Computed values

cubic La<sub>2</sub>Hf<sub>2</sub>O<sub>7</sub>(110) on top of cubic CdF<sub>2</sub>(110) by r2SCAN+rVV10 with HSE06 band edges -> valence-band offset (La<sub>2</sub>Hf<sub>2</sub>O<sub>7</sub> minus CdF<sub>2</sub>) 2.58 eV, conduction-band offset (La<sub>2</sub>Hf<sub>2</sub>O<sub>7</sub> minus CdF<sub>2</sub>) 3.26 eV
cubic LiCl(100) on top of cubic BaSnO<sub>3</sub>(100) by r2SCAN+rVV10 with HSE06 band edges -> valence-band offset (LiCl minus BaSnO<sub>3</sub>) -0.269 eV, conduction-band offset (LiCl minus BaSnO<sub>3</sub>) 5.04 eV
columbite CaNb<sub>2</sub>O<sub>6</sub>(010) on top of rhombohedral Al<sub>2</sub>O<sub>3</sub>(01-12) by r2SCAN+rVV10 with HSE06 band edges -> valence-band offset (CaNb<sub>2</sub>O<sub>6</sub> minus Al<sub>2</sub>O<sub>3</sub>) -0.599 eV, conduction-band offset (CaNb<sub>2</sub>O<sub>6</sub> minus Al<sub>2</sub>O<sub>3</sub>) -3.51 eV
tetragonal GeO<sub>2</sub>(100) on top of cubic CaS(100) by r2SCAN+rVV10 with HSE06 band edges -> valence-band offset (GeO<sub>2</sub> minus CaS) -3.66 eV, conduction-band offset (GeO<sub>2</sub> minus CaS) -3.30 eV
tetragonal PbTiO<sub>3</sub>(100) on top of hexagonal MoSe<sub>2</sub>(0001) by r2SCAN+rVV10 with HSE06 band edges -> valence-band offset (PbTiO<sub>3</sub> minus MoSe<sub>2</sub>) -0.611 eV, conduction-band offset (PbTiO<sub>3</sub> minus MoSe<sub>2</sub>) 0.846 eV
hexagonal MoSe<sub>2</sub>(0001) on top of rhombohedral KNdS<sub>2</sub>(0001) by r2SCAN+rVV10 with HSE06 band edges (remark: 4f levels left out) -> valence-band offset (MoSe<sub>2</sub> minus KNdS<sub>2</sub>) -0.568 eV, conduction-band offset (MoSe<sub>2</sub> minus KNdS<sub>2</sub>) -2.24 eV
tetragonal GeO<sub>2</sub>(100) on top of orthorhombic LaOS(201) by r2SCAN+rVV10 with HSE06 band edges -> valence-band offset (GeO<sub>2</sub> minus LaOS) -2.57 eV, conduction-band offset (GeO<sub>2</sub> minus LaOS) -1.34 eV
R-3m Ba3Nb2O8(0001) on F-43m SiC(111)A, fit 2 by r2SCAN+rVV10 with HSE06 band edges -> valence-band offset (Ba<sub>3</sub>Nb<sub>2</sub>O<sub>8</sub> minus SiC) -4.06 eV, conduction-band offset (Ba<sub>3</sub>Nb<sub>2</sub>O<sub>8</sub> minus SiC) -0.0890 eV
cubic Xe(111) on top of trigonal SrMg<sub>2</sub>As<sub>2</sub>(0001) by r2SCAN+rVV10 with HSE06 band edges -> valence-band offset (Xe minus SrMg<sub>2</sub>As<sub>2</sub>) -4.63 eV, conduction-band offset (Xe minus SrMg<sub>2</sub>As<sub>2</sub>) 0.482 eV
cubic GaN(110) on top of perovskite YCrO<sub>3</sub>(001) by r2SCAN+rVV10 with HSE06 band edges -> valence-band offset (GaN minus YCrO<sub>3</sub>) 0.657 eV, conduction-band offset (GaN minus YCrO<sub>3</sub>) -0.771 eV
rhombohedral CuAlO<sub>2</sub>(01-12) on top of hexagonal InN(11-20) by r2SCAN+rVV10 with HSE06 band edges -> valence-band offset (CuAlO<sub>2</sub> minus InN) 0.346 eV, conduction-band offset (CuAlO<sub>2</sub> minus InN) 3.16 eV
P-4m2 InGaP2(001) [zincblende (100)] on Pnma SrSnO3(010), fit 3 by r2SCAN+rVV10 with HSE06 band edges -> valence-band offset (InGaP<sub>2</sub> minus SrSnO<sub>3</sub>) 1.41 eV, conduction-band offset (InGaP<sub>2</sub> minus SrSnO<sub>3</sub>) -0.384 eV